InGaSb2 [P3m1] by PET-OMat-S (machine-learned potential) -> bulk modulus K 39 GPa
Nb2AsP [Pmm2, #25] by DFT (PBEsol) -> bulk modulus K 191 GPa
barium tellurate (BaTeO4) [I4_1/a, #88] by MACE-MPA-0 (machine-learned potential) -> bulk modulus K 57 GPa
CdZn3S4 [P-43m, #215] by Stillinger-Weber (force field) -> bulk modulus K 85 GPa
AgTeSe2 [I4/mmm, #139] by revPBE+D3(BJ) -> bulk modulus K 76 GPa
ZnHg2Cd2S5 [Imm2, #44] by DFT (PBEsol) -> bulk modulus K 64 GPa
CdHg3Te4 [P-43m] by DFT (PBEsol) -> bulk modulus K 42 GPa
LiSbSe2 [P21/m] by PET-OMat-S (machine-learned potential) (remark: doubtful) -> bulk modulus K 37 GPa